Calculated properties

Crystal	Symmetry	Method	Elongation of the equilibrium shape	Flatness of the equilibrium shape	Share of the equilibrium shape on its main form of face [%]	Mean surface energy of the equilibrium shape [J/m²]	Formation energy of a 5 nm particle [eV per atom]	Sphericity of the equilibrium shape
η-Hf3N2	-	r2SCAN	1.12	1	91	1.871	-1.376	0.84
orthorhombic CaZr3O	No. 63	r2SCAN	1.08	1.14	24	1.29	-0.741	0.93